compound  symmetry  case  theory  remark  result
GaPSeS₃  P1, #1  V_Se  r2SCAN with HSE06 band edges  -  transition level above valence band (-1/-2) 2.30 eV; transition level below conduction band (-1/-2) 0.83 eV
Li₃BN₂  P2₁/c, #14  V_B  hybrid DFT (HSE06)  -  transition level above valence band (+3/+2) 0.34 eV; transition level below conduction band (+3/+2) 4.36 eV; transition level above valence band (+2/+1) 1.47 eV; transition level below conduction band (+2/+1) 3.23 eV; transition level above valence band (+1/0) 2.67 eV; transition level below conduction band (+1/0) 2.04 eV
ordered SrSe₀.₇₅S₀.₂₅  R-3m, #166  N_S  r2SCAN+rVV10 with HSE06 band edges  -  transition level above valence band (0/-1) 1.45 eV; transition level below conduction band (0/-1) 1.64 eV
bixbyite In₂O₃  Ia-3, #206  (V_In + Ti_In) complex  hybrid DFT (HSE06)  the host may rearrange around Ti_In–v_In(+2); the host may rearrange around Ti_In–v_In(+1)  transition level above valence band (+2/+1) 0.53 eV; transition level below conduction band (+2/+1) 2.07 eV
ilmenite-type TiSnO3  R-3  Sb on Sn's site  hybrid DFT (HSE06)  further charges may be stable  transition level above valence band (+1/0) 1.36 eV; transition level below conduction band (+1/0) 0.53 eV
cotunnite-type CaH2  Pnma  Fe on Ca's site  hybrid DFT (HSE06)  further charges may be stable  transition level above valence band (+4/+2) 0.91 eV; transition level below conduction band (+4/+2) 3.14 eV; transition level above valence band (+2/+1) 1.62 eV; transition level below conduction band (+2/+1) 2.43 eV; transition level above valence band (+1/0) 2.13 eV; transition level below conduction band (+1/0) 1.93 eV
cubic Y₂O₃  -  (Hᵢ + N_O) complex  DFT (r2SCAN)  the host may rearrange around N_O–H_i(+5); N_O–H_i(+5) may not be converged  transition level above valence band (+5/+4) -0.03 eV
Ag₃AsS₄  Pmn2₁, #31  N_S, Wyckoff site 2a, x = 0, y = 0.1, z = 0.61  hybrid DFT (HSE06)  -  transition level above valence band (+1/0) 0.08 eV; transition level below conduction band (+1/0) 1.48 eV; transition level above valence band (0/-1) 0.52 eV; transition level below conduction band (0/-1) 1.04 eV
BiCuW2O8  P-1  interstitial O  r2SCAN with HSE06 band edges  further charges may be stable  transition level above valence band (-1/-2) 0.62 eV; transition level below conduction band (-1/-2) 1.73 eV
ZnInGaO₄  R3m, #160  Mgᵢ  r2SCAN with HSE06 band edges  further charges may be stable  transition level above valence band (+2/+1) 2.90 eV; transition level below conduction band (+2/+1) 0.11 eV; transition level below conduction band (+1/0) 0.03 eV
BaSi7N10  Pc  N vacancy, site 2a at 0.22 0.16 0.34  r2SCAN with HSE06 band edges  further charges may be stable  transition level above valence band (+3/+2) 0.51 eV; transition level below conduction band (+3/+2) 4.77 eV; transition level above valence band (+2/+1) 0.52 eV; transition level below conduction band (+2/+1) 4.76 eV; transition level above valence band (+1/0) 3.18 eV; transition level below conduction band (+1/0) 2.10 eV
columbite-type ZnV₂O₆  -  v_Zn  r2SCAN with HSE06 band edges  further charges may be stable  transition level above valence band (+4/+2) 0.62 eV; transition level below conduction band (+4/+2) 2.88 eV; transition level above valence band (+2/-2) 1.30 eV; transition level below conduction band (+2/-2) 2.21 eV